Calculated properties

FeB-type TiSi, (001)-oriented surface, 5.0 Å film by DFT-PBE → E_vac − EF 4.3 eV
KNaSbNbO6 [F-43m] by DFT-r2SCAN → average electron effective mass 0.34 m0
orthorhombic Ga2AlPAs2 [Imm2], (010)-oriented surface, 6.0 Å film by DFT (LDA) → conduction band minimum below the vacuum level 5.1 eV
orthorhombic HfWO5 [Pmm2], N substitutional on O (N_{O}) (site 3 of 6), 5% N by DFT-PBEsol → cell parameter a 3.848 angstrom, lattice parameter b 13.13 angstrom, length of lattice vector c 3.925 angstrom, mean shortest interatomic distance from the doping site 1.743 angstrom, relative change in volume per atom 1.025 %
cubic Ca6N2SbAs [Fm-3m] by DFT-r2SCAN → average electron effective mass 0.25 m0
monoclinic Ti6CN5 [P2/m] by SevenNet-l3i5 (machine-learned potential) → G_Hill 150.7 GPa, E_VRH 384.3 GPa, Poisson's ratio from the Hill-averaged bulk and shear moduli 0.275
rutile TiO2, vanadium substitutional on Ti, 1 in 8 by LDA+U (remark: doubtful) → computed widest DOS gap near the Fermi level EF 1.620 eV; vs expt.: undoped TiO2 (rutile, P42/mnm): band gap = 3.0 eV
orthorhombic Hf4ZrN5 [Immm], (010)-oriented surface, 6.8 Å film by DFT-PBE → E_vac − EF 2.3 eV